ScPdGa [P-6m2] / MACE-MPA-0 (machine-learned potential) / G_Hill: 30.84 GPa / E_VRH: 83.27 GPa / C11: 169.0 GPa / C12: 118.4 GPa / C13: 50.67 GPa / C33: 109.6 GPa
PdAu₈ [I4/mmm] / PET-MAD-S 1.6 (machine-learned potential) / G_Hill: 24.74 GPa / E_VRH: 69.48 GPa / C11: 157.6 GPa / C12: 96.00 GPa / C13: 109.4 GPa / C33: 144.1 GPa
Rb₂LiTiCl₆ [P-3m1] / MACE-MPA-0 (machine-learned potential) / G_Hill: 6.30 GPa / E_VRH: 16.80 GPa / C11: 33.90 GPa / C12: 11.65 GPa / C13: 6.11 GPa / C33: 35.42 GPa
PdPb₂ [I4/mcm] / MACE-MPA-0 (machine-learned potential) / G_Hill: 17.89 GPa / E_VRH: 48.92 GPa / C11: 87.57 GPa / C12: 55.09 GPa / C13: 45.38 GPa / C33: 86.25 GPa
TaMnCoAl [F-43m] / MACE-MPA-0 (machine-learned potential) / G_Hill: 100.1 GPa / E_VRH: 260.1 GPa / C11: 316.5 GPa / C12: 166.2 GPa / C44: 121.3 GPa / isotropic Poisson ratio (VRH): 0.299
Co₂Pd₂Ni₅ [C2/m] / PET-OMat-S (machine-learned potential) / G_Hill: 81.24 GPa / E_VRH: 212.0 GPa / isotropic Poisson ratio (VRH): 0.305 / vL (polycrystal): 5.463 km/s / transverse wave speed cT in a polycrystalline solid: 2.894 km/s / elastic-constant Debye temperature TD: 422.1 K
irarsite (IrAsS) [P2₁3] / PET-OMAD-S (machine-learned potential) / G_Hill: 102.3 GPa / E_VRH: 254.8 GPa / C11: 338.1 GPa / C12: 81.61 GPa / C44: 87.87 GPa / isotropic Poisson ratio (VRH): 0.246
V₁₆ON [Cmmm] / PET-OMAD-S (machine-learned potential) / G_Hill: 57.41 GPa / E_VRH: 156.8 GPa / frequency of the highest optical mode at Γ in the computed cell: 710.7 cm^-1 / energy of mixing ΔE_mix (reference states: V₈O and V₈N, both in space group P42/mnm): -0.032 meV per atom / isotropic Poisson ratio (VRH): 0.365 / vL (polycrystal): 6.497 km/s